First-principles data

Within r2SCAN ΔSCF, B_Be in wurtzite BeO (P63mc) (charge +1, atom: Be with 4 O at 1.63 to 1.72 Å, 2.7 Å from the defect) (remark: such values missed their lab check, which had only other elements; functionals differ on Be's initial-state shifts) is found to have an initial-state term of ΔEB(Be 1s) (defective minus perfect crystal) of 0.81 eV and a final-state contribution to the Be 1s core-level shift relative to the perfect crystal of 0.00 eV. Within r2SCAN ΔSCF, the Be_C-Si_C complex in cubic diamond (C) (charge 0, atom: Be with 6 C at 1.62 to 1.95 Å and 1 Si at 1.95 Å, part of the defect) (remark: such values missed their lab check, which had only other elements; one k-point can split like atoms by about 0.3 eV; functionals differ on Be's initial-state shifts) is found to have an initial-state Be 1s binding-energy shift with respect to the Be_C defect with charge -2 of 6.65 eV and a core-hole screening contribution to the Be 1s binding-energy shift with respect to substitutional Be_C with charge -2 of 0.03 eV.